1. tetragonal (P42/nmc) ZrO2 with Se on 3.12% of the anion sites, stress-free, Zr32O62Se2 cell: r2SCAN+rVV10 (remark: the tetragonal cell is distorted, and is tetragonal only on average) effective number of nearest neighbors of Zr 6.2, average bond length l_av of Zr 2.143 Å, effective number of nearest neighbors of O 3.2, average bond length l_av of O 2.143 Å, effective number of nearest neighbors of Se 3.9, average bond length l_av of Se 2.633 Å
2. antipolar Pbca-ZrO₂ with 3.12% O-site vacancies that are not charge-compensated, epitaxially constrained to the polar phase's +2% biaxially strained (111) plane, in its own most stable orientation, Zr₃₂O₆₂ cell: r2SCAN+rVV10 effective number of nearest neighbors of Zr 6.5, average bond length l_av of Zr 2.161 Å, effective number of nearest neighbors of O 3.4, average bond length l_av of O 2.160 Å